{"compound": "NiSb2", "space_group": "Pnnm", "system": "interstitial H", "method": "DFT-r2SCAN", "H binding energy (one added atom) [eV]": -0.74, "relaxation volume Ω_rel of an interstitial hydrogen atom [Å³]": 5.1, "H-induced change in net cell magnetic moment (one atom added) [μ_B]": 0.00}
{"compound": "Zr4InN5", "space_group": "I4/m", "system": "H at an interstitial site (H_i)", "method": "DFT-r2SCAN", "H binding energy (one added atom) [eV]": -1.27, "relaxation volume Ω_rel of an interstitial hydrogen atom [Å³]": 3.1, "H-induced change in net cell magnetic moment (one atom added) [μ_B]": 0.00}
{"compound": "GaNi16Si31", "space_group": "R3m", "system": "H at an interstitial site (H_i)", "method": "DFT-r2SCAN", "H binding energy (one added atom) [eV]": -0.85, "relaxation volume Ω_rel of an interstitial hydrogen atom [Å³]": 4.8, "H-induced change in net cell magnetic moment (one atom added) [μ_B]": 0.00}
{"compound": "Ti4VN5", "space_group": "I4/m", "system": "interstitial H", "method": "DFT-r2SCAN", "H binding energy (one added atom) [eV]": -2.25, "relaxation volume Ω_rel of an interstitial hydrogen atom [Å³]": 4.3, "H-induced change in net cell magnetic moment (one atom added) [μ_B]": 0.07}